surface reaction CH$_{3}$C(CH$_{2}$)N_ads → CH$_{3}$C(CH)N_ads + H_ads on single-crystal Mo(110) by r2SCAN+rVV10//rev-vdW-DF2 (remark: the same calculation in rev-vdW-DF2 missed its lab check) => forward activation barrier from the adsorbed reactant 0.46 eV